DFT results

a Si dangling bond (backed by one Ge, one O and one Si) near the interface of SiO2 on Si0.5Ge0.5(001) strained to Si, 0.7 Å into the Si0.5Ge0.5 from interface 2, total charge -1, reaction: Si-H → bare Si + H in a nearby bond by hybrid DFT (HSE06) (remark: one path at one site in one model; more than one step, with one saddle converged; this method missed its lab check) -> energy of the transition state relative to the neutral passivated site alone and an electron at the conduction edge of Si0.5Ge0.5 3.01 eV